Hf2CoSn (P21/m), (100) face, 5.4 Å film
functional: optB88-vdW
electronic DOS in a window of about ±0.2 eV centered on the Fermi energy: 0.836 states/eV per atom